Calculated properties

At the RPBE level, gold diffusion along the Σ5 (310)[001] symmetric tilt grain boundary in fcc copper (remark: the same calculation in r2SCAN missed its lab check) shows a substitutional Au energy relative to the most stable Au site there of 0.00 eV, an energy of the Au_Cu–V_Cu pair relative to the most stable Au state there of 0.55 eV and an energy penalty for Au as an interstitial or interstitialcy relative to its most stable state there of 0.26 eV.